DFT results

crystal; symmetry; system; method; remark; result
TiMo2(10-10); P-3m1, trigonal; 7.6 Å slab; r²SCAN; -; surface energy 2.90 J/m2
InAl3P3As; Cm, monoclinic; neutral As vacancy, 48-atom supercell; PBEsol; -; "calculated widest gap near the Fermi level 0.591 eV; calculated gap between filled and empty levels 0.089 eV"
PbBiO2Cl; P2_1/m, monoclinic; Ge-for-Bi substitution, 1 out of 8; PET-OMat-S (machine-learned potential); -; substitution energy 0.68 eV
Ca7PbO4Po4; I-42m, tetragonal; -; HSE06; -; "density 5.850 g/cm³; mean distance to the nearest neighbour 2.533 Å; lattice constant a 6.538 Å; lattice constant c 18.43 Å; mean distance from Pb to its nearest neighbour 2.536 Å; mean distance from Ca to its nearest neighbour 2.293 Å"
W11Mo5; Pm; neutral W vacancy (site 3 of 8), 32-atom cell, W-rich; BEEF-vdW; doubtful: it includes the strain energy of another functional's geometry; formation energy 3.30 eV
Ni3SnSe4; Amm2, orthorhombic; -; HSE12; -; density of states within about 0.4 eV of the Fermi level 0.559 states/eV per atom
Mg4IrPtAl2; P-6m2, hexagonal; Ca-for-Mg substitution (next to 3 Al, 3 Ir, 4 Mg and 1 Pt), 1 out of 16; PBEsol; -; "lattice constant a 4.353 Å; lattice constant c 8.647 Å; mean distance from the doped site to its 11 nearest neighbours 3.019 Å; change in volume per atom 1.770 %"
VPt4Pd2(110); C2/m, monoclinic; 10.5 Å slab; r²SCAN; -; surface energy 1.99 J/m2
V2TiMoO8; Cmm2, orthorhombic; F-for-O substitution (site 3 of 4), 1 out of 16; r²SCAN; -; "density of states within about 0.4 eV of the Fermi level 0.332 states/eV per atom; spin polarisation near the Fermi level 97.54 %; net spin moment of the cell 9 μB; largest spin moment on one atom 1.392 μB"
orthorhombic BeSiN2; -; Mn-for-Si substitution, 1 out of 8; HSEsol; -; "calculated widest gap near the Fermi level 1.933 eV; calculated gap between filled and empty levels 1.933 eV; net spin moment of the cell 3 μB; largest spin moment on one atom 2.664 μB"
SrZrCu10; Pmmm; -; PBEsol; -; density of states within about 0.4 eV of the Fermi level 0.552 states/eV per atom
WReSSe3; Pmn2_1, orthorhombic; -; r2SCAN+D3(BJ); -; volume 19.5 Å³/atom
Sn2Te5(100); C2/m, monoclinic; 5.8 Å slab; HISS; doubtful: it includes the strain energy of another functional's geometry; surface energy 0.06 J/m2
Ca2ZnGa7; P-4m2, tetragonal; neutral Ca vacancy, 30-atom supercell; r2SCAN+SOC; -; density of states within about 0.4 eV of the Fermi level 0.261 states/eV per atom
Ga2SSe2; Imm2; neutral Ga vacancy, 45-atom cell; DSH; doubtful; calculated widest gap near the Fermi level 1.245 eV
fluorite-type RaF2(110); -; 4.5 Å slab; PBEsol; -; surface energy 0.37 J/m2
Ag3Al5; P2/m, monoclinic; neutral Al vacancy (next to 4 Ag and 8 Al), 32-atom supercell; SCAN+rVV10; -; density of states within about 0.4 eV of the Fermi level 0.329 states/eV per atom
WAl; -; (001) film, about 12 Å thick ({100} on the underlying cubic axes); mTASK; -; density of states within about 0.2 eV of the Fermi level 0.092 states/eV per atom
Sr2InAs2(100); Cmc2_1, orthorhombic; 4.3 Å slab; PBEsol; -; surface energy 0.56 J/m2
GdCuGa3(100); I4mm, tetragonal; 8.2 Å slab; r²SCAN; doubtful: it includes the strain energy of another functional's geometry; surface energy 1.20 J/m2
CsCl-type CoAl; -; Ru-for-Co substitution, 1 out of 16; HSE06; -; substitution energy -1.21 eV
Fe5Co2; R-3m, rhombohedral; -; EAM (force field); -; "shear modulus (Hill average) 74.11 GPa; Young's modulus (Hill average) 195.7 GPa; elastic constant C11 318.1 GPa; elastic constant C12 129.5 GPa; elastic constant C13 97.73 GPa; elastic constant C33 347.4 GPa"
CrIr2Rh; P4/mmm; neutral Rh vacancy, 32-atom cell; PBEsol+DMFT; -; "largest lasting moment of a d shell in the paramagnet 1.457 μB; largest instantaneous moment of a d shell 2.498 μB"
PbO2; -; (110) film, about 9 Å thick; HSE06; -; calculated smallest direct gap 1.446 eV